Q: What does HISS give for Si dangling bond back-bonded to one Ge, one O and one Si near the interface of HfO₂/SiO₂ on Si₀.₅Ge₀.₅(001) pseudomorphically strained to Si (0.4 Å into the Si0.5Ge0.5 from interface 4, the lower (001) face of Si0.5Ge0.5 against SiO2, total charge -1, reaction: Si-H + H in a bond of the channel → bare Si + H2) (remark: one path at one site in one model; the bonds that change differ from those named; the same calculation in HSE06 missed its lab check)?
A: The energy of the initial state relative to the neutral dangling bond alone, H2 in the gas and an electron at the conduction edge of Si0.5Ge0.5 is -1.08 eV, the energy of the transition state relative to the neutral dangling bond alone, H2 in the gas and an electron at the conduction edge of Si0.5Ge0.5 is 0.68 eV and the energy of the final state relative to the neutral dangling bond alone, H2 in the gas and an electron at the conduction edge of Si0.5Ge0.5 is -0.05 eV.

Task: estimate the r2SCAN+rVV10 result for the removal of one surface atom as NbO(g) on initially clean NbN(100) with 2.6 nm⁻² N exchanged for O (in-plane supercell area: 0.78 nm2) (remark: not checked against measurements; a rebuilt layer, which a real surface needn't reach; an upper bound).
Answer: minimum removal energy over the sites sampled, any ligands coming from the surface 7.00 eV

Q: What does r2SCAN ΔSCF on r2SCAN+rVV10 geometries give for an N atom (in C8H26N4Sn; bonded to H, 2 C and Sn; donating an H bond to O; N-C 1.47 Å, N-Sn 2.44 Å) of reacted Sn(NMe2)4 (turned into C8H26N4Sn (with H2 from the slab, on Ge)) on Si0.5Ge0.5(100), with OH on each dimer's Si and H on its Ge, on alternate sides of the row (coverage 0.82 per nm²) (remark: not checked against measurements; one random arrangement of the alloy; other products may be lower)?
A: The N 1s core-electron binding energy shift (ΔCEBE) relative to N attached to 2 C and one Sn in gaseous Sn(N(CH3)2)4 is 0.96 eV, the N 1s core-level shift in the initial-state approximation, referenced to N bonded to 2 C and Sn in gaseous tetrakis(dimethylamino)tin is 1.94 eV and the relaxation contribution to the N 1s BE shift relative to N bonded to 2 C and Sn in the free Sn(NMe2)4 molecule is -0.98 eV.

Q: What does HSE06 give for a pair made of a F-for-O substitution and a Zn-for-In substitution in c-indium(III) oxide (lowest-energy configuration for each charge state) (remark: not checked against measurements)?
A: The (1+/0) defect level above the top of the valence band is 0.51 eV, the pressure coefficient of the energy separation from the VBM up to the (+1/0) level is 1 meV/GPa and the d(E_C − E_T)/dp, +1/0 level is 36 meV/GPa.

Task: estimate the HSE06 ΔSCF on r2SCAN geometries result for a Ga atom (neighbours O at 1.81, 1.84, 1.85 and 1.91 Å; nearest metal In at 3.10 Å; 2.43 Å from the defect) at interstitial H (charge +1; as a hydroxyl; nearest metals Ga at 2.4 Å, Zn at 2.5 Å, In at 2.9 Å, Zn at 3.0 Å and Ga at 3.3 Å) in amorphous InGaZnO₄ cooled from the melt at 3 K/ps (remark: not checked against measurements; a learned potential made the glass; without the cell's charged background, about 0.2 eV higher per unit of positive charge).
Answer: Ga 2p core-level binding energy shift relative to the Ga average in the defect-free film 0.53 eV

Q: What does r2SCAN+rVV10 give for a lone V ad-atom on W(100) (remark: this method missed its lab check on metal adatoms; the program warned about an electronic state; the slab's magnetism may be an artefact)?
A: The atomic adsorption energy with respect to the isolated atom (negative means binding) is -5.070 eV.

Task: estimate the PBEsol on HSE06 geometries result for Tc on Si's site in alpha-quartz SiO2 (space group P3221) (charge 0, spin 1/2, about C2 symmetry, nucleus: Si with 4 O at 1.61 to 1.62 Å, 3.16 Å from the atom with the most spin, mean of 2 alike) (remark: the ground state is unsure).
Answer: integrated spin magnetization in the atom's Voronoi volume 0.007 electrons

Task: estimate the optB88-vdW//rev-vdW-DF2 result for the reaction MoH2(EtCp)2* + O* → MoH2(EtCp)* + cyclo[C(CH2CH3)(O)CHCHCHCH]* on Mo(110) precovered with 9.1 O per nm² (periodic surface cell of 1.75 square nanometres) (remark: the same calculation in rev-vdW-DF2 missed its lab check on clean surfaces' barriers; an adsorbate's ring lies on the surface, and has nearly left its metal; the barrier may be too low, as DFT didn't follow the whole path; DFT didn't follow the whole path).
Answer: ΔE‡ from the separately adsorbed reactants 1.86 eV

Q: What does rev-vdW-DF2 give for the reaction AlH2(N(CH3)2)* → AlH2* + N(CH3)2* on Al/Cu-terminated η2-CuAl(001) (axes b < c < a) (remark: this method puts whole depositions too far uphill)?
A: The energy change of the surface reaction, each species adsorbed on its own is 0.45 eV.

Q: What does r2SCAN on r2SCAN+rVV10 geometries give for 2H-WS₂ (P63/mmc) with a substitutional Si_S density of 7.7×10²⁰ cm⁻³ (2.08% of the S sublattice) (bulk layered host at its undoped r2SCAN+rVV10 lattice constants, regularly spaced neutral dopants, without spin-orbit effects) (remark: not checked against measurements; the valence band edge is ill-defined)?
A: The change in energy with doping of the lowest level arising from valence band edge splitting is -0.272 eV, the lowest-sublevel spectral weight of the split valence band edge E_v is 44 %, the doping shift ΔE_v of the second-lowest-energy component of the split VB edge is 0.340 eV and the Bloch spectral weight of the second level of the split VBM in order of increasing energy is 54 %.

Q: What does r2SCAN give for an In atom (neighbours O at 2.07, 2.19, 2.24, 2.29, 2.48 and 2.63 Å; H at 1.91 Å; nearest metal Ga at 3.20 Å; 1.91 Å from the defect) at an O vacancy holding one H (charge +1; as H on metal; the missing O was bonded to 3 In and 1 Ga; nearest metals In at 2.3 Å, In at 2.4 Å, Ga at 2.4 Å, In at 2.5 Å and Ga at 2.8 Å) in amorphous 2:3:1 indium-gallium-zinc oxide (remark: not checked against measurements; a learned potential made the glass; without the cell's charged background, about 0.2 eV higher per unit of positive charge; with the core hole its sign may differ)?
A: The In 1s binding energy shift without final-state effects, relative to the In average in the defect-free film is 0.26 eV and the initial-state ΔBE(In 1s) vs. the same atom without the defect is 0.14 eV.

Task: estimate the r2SCAN result for an O atom (neighbours Ga at 1.82 Å (which has 4 O), In at 2.11 Å (5 O), In at 2.35 Å (5 O); 2.78 Å from the defect) at interstitial H (charge -1; as H on metal; nearest metals Ga at 1.6 Å, Ga at 2.1 Å, In at 3.1 Å, Ga at 3.3 Å and Ga at 3.4 Å) in amorphous 1:4:1 indium-gallium-zinc oxide (remark: such values missed their lab check; a learned potential made the glass; usually not the lowest form at this charge; includes a lasting rearrangement of the glass).
Answer: electric quadrupole coupling constant C_Q of the O-17 nucleus 5.10 MHz and asymmetry η_Q of the quadrupole coupling tensor 0.53

Q: What does HSE06-D3//r2SCAN+rVV10 give for C₂H₄ adsorbed on the hydroxylated (0001) surface of wurtzite ZnO with 5.6 bridging OH per nm² (0.92 intact molecules per nm²) (remark: not checked against measurements; the slab has an unscreened polarization field; a bond of the surface opens)?
A: The adsorption energy, defined as E(adsorbate/surface) − E(surface) − E(free adsorbate) is -0.83 eV.

Task: estimate the ωB97X-D3(BJ) result for the reaction of Nb(NH₂)F₄ with NH₃ to form Nb(NH₂)₂F₃ and HF in the gas phase.
Answer: r_Nb–N (new bond in product 1) 1.96 angstrom, Nb-N Mayer BO (bond formed, product 1) 1.10, Hirshfeld charge of Nb in the first product 1.02 e, H-F bond length in the second product (bond formed by the reaction) 0.93 angstrom and BO_Mayer(H–F) of the new bond in product 2 0.97

Q: What does rev-vdW-DF2 give for solid Sr(C13H23)2(thf) (C13H23 has SMILES C=C(C=C([CH2-])C(C)(C)C)C(C)(C)C) (crystalline molecular solid, P1̄ symmetry, primitive-cell Z = 4)?
A: The average Sr–O bond length is 2.540 angstrom, the average Sr–C bond length is 2.888 angstrom, the min. intermol. C-H dist. is 2.58 angstrom, the shortest intermolecular H···H distance is 2.03 angstrom and the shortest intermolecular C···C distance is 3.57 angstrom.

Task: estimate the HISS result for a pair made of a C-for-O substitution and a H interstitial in ordered Hf₀.₅Zr₀.₅O₂ (space group Pc) (at an O site coordinated by 2 Hf and 1 Zr (mean distance 2.11 Å), magnetic moment 1 μB in charge state +2 and 0 μB in charge state +1, metastable configuration in charge state +1) (remark: it has rearranged away from the named sites; one charge is never the lowest (negative U); such values missed their lab check).
Answer: vertical emission energy for radiative electron capture at charge state +2 2.36 eV and E_opt (vertical), electron photoionization to the conduction band from charge +1 4.71 eV